Computed values

Sn3V2O8, sheet, +3.6% biaxial strain in its plane; DFT (PBE); hole mass (harmonic mean over directions) 1.399 m_e; energy relative to the unstrained cell 4.731 meV/atom; mean in-plane stress, positive in tension 0.901 N/m
Mg1 O6 Sn5 (Cm); PBE+D3(BJ); hole mass (harmonic mean over directions) 0.875 m_e
Zr3GeO8 (C2/m); MS2; hole mass (harmonic mean over directions) 2.037 m_e
spinel Mg2SiO4, -3% isotropic strain within the (001) plane; DFT (PBEsol) (remark: doubtful); hole mass (harmonic mean over directions) 3.746 m_e
ordered Ga0.4Al0.6Sb (I-4m2), pressurized to 6 GPa; TPSS; hole mass (harmonic mean over directions) 0.182 m_e
InAlN2 (P3m1), +1% biaxial strain in the (0001) plane; DFT (PBEsol); hole mass (harmonic mean over directions) 0.403 m_e; energy relative to the unstrained cell 2.497 meV/atom; mean in-plane stress, positive in tension 3.073 GPa
Ga1 O6 Sb1 Sr2 (P4/mmm); DFT (PBE) (remark: doubtful); hole mass (harmonic mean over directions) 1.398 m_e
N2 O3 Zr3 (Cmc2_1), -1.5% isotropic strain within the (001) plane; DFT (PBE); hole mass (harmonic mean over directions) 1.667 m_e; energy relative to the unstrained cell 7.589 meV/atom; mean in-plane stress, positive in tension -5.428 GPa
O5 Sn1 W1 (Pmn2_1); WC (remark: doubtful); hole mass (harmonic mean over directions) 2.134 m_e
ordered Cd0.5Hg0.5ClBr (P2_1/m), -0.8% strain applied along the [010] axis; PBE+D3(BJ) (remark: doubtful); hole mass (harmonic mean over directions) 1.199 m_e
Ge1 O2 Zn1 (Cmmm); rSCAN (remark: doubtful); hole mass (harmonic mean over directions) 1.576 m_e
Lu1 O3 Y1 (P3m1); DFT (PBEsol); hole mass (harmonic mean over directions) 0.800 m_e; shear modulus (Hill average) 50.10 GPa; Young's modulus (Hill average) 136.0 GPa; elastic constant C11 272.3 GPa; elastic constant C12 159.7 GPa